DFT results

Crystal & Symmetry & Case & Functional & Remark & Result \\
\hline
PdZrSi & P6̄m2 & - & PBEsol & - & electronic density of states near the Fermi level (within about 0.4 eV) 0.443 states/eV per atom; Voigt–Reuss–Hill shear modulus 77.85 GPa; VRH-averaged elastic modulus E 202.2 GPa; elastic stiffness constant C11 310.8 GPa; elastic stiffness constant C12 137.5 GPa; elastic stiffness constant C13 121.6 GPa \\
AlTiMg₂ & F222 & - & rev-vdW-DF2 & doubtful: it relaxed to a cell whose proportions differ from the given one's by over 8% & electronic density of states near the Fermi level (within about 0.4 eV) 1.073 states/eV per atom; near-E_F spin polarization 2.86 %; maximum local spin moment 0.103 Bohr magnetons; energy of mixing ΔE_mix (reference states: Ti₃Al and Mg₃Al, both in space group I4/mmm) 147.2 meV/atom \\
Sn₃PdSr & Fmm2 & - & rMS-RPBEl & - & electronic density of states near the Fermi level (within about 0.4 eV) 0.342 states/eV per atom \\
AlGa₂N₂As & P3m1 & at p = 6 GPa & WC & - & electronic density of states near the Fermi level (within about 0.4 eV) 0.154 states/eV per atom \\
La2MnZnN & P4/mmm & - & LAK & - & electronic density of states near the Fermi level (within about 0.4 eV) 0.551 states/eV per atom; maximum local spin moment 3.553 Bohr magnetons \\
ordered Rh₅Zn₀.₅Cd₀.₅ & I4/mmm & - & r2SCAN+D3(BJ)-ATM & - & electronic density of states near the Fermi level (within about 0.4 eV) 1.185 states/eV per atom \\
AlGa₂MgCa & F222 & - & PBEsol & - & electronic density of states near the Fermi level (within about 0.4 eV) 0.271 states/eV per atom \\
In₄Cs₄PoTe₃ & I4mm & - & r2SCAN+rVV10 & - & electronic density of states near the Fermi level (within about 0.4 eV) 0.188 states/eV per atom \\
LaNi4Ge & Cmmm & - & r²SCAN & - & electronic density of states near the Fermi level (within about 0.4 eV) 0.626 states/eV per atom \\
Pt₃PdNb₂Ti₆ & I4mm & - & GAM & - & electronic density of states near the Fermi level (within about 0.4 eV) 1.312 states/eV per atom \\
WLuO₄ & P2/c & - & r²SCAN & - & electronic density of states near the Fermi level (within about 0.4 eV) 0.383 states/eV per atom \\
CrRh & P4/mmm & - & HSE06 & - & electronic density of states near the Fermi level (within about 0.4 eV) 0.545 states/eV per atom \\
HfAsBi & P4/nmm & - & PBEsol & doubtful & electronic density of states near the Fermi level (within about 0.4 eV) 0.239 states/eV per atom \\
WPbS₄ & P1 & - & rVV10 & - & electronic density of states near the Fermi level (within about 0.4 eV) 0.491 states/eV per atom; ω_max(Γ) of the simulation cell 363.0 cm^-1 \\
Sn₂ReTiS₈ & C2/m & keeping the ZrReSn₂S₈ lattice & LDA & - & electronic density of states near the Fermi level (within about 0.4 eV) 0.497 states/eV per atom \\
InNi₃ & Pm3̄m & - & PBEsol+SOC & - & electronic density of states near the Fermi level (within about 0.4 eV) 1.165 states/eV per atom; maximum local spin moment 0.250 Bohr magnetons; max. abs. orbital moment on a single atom 0.020 Bohr magnetons \\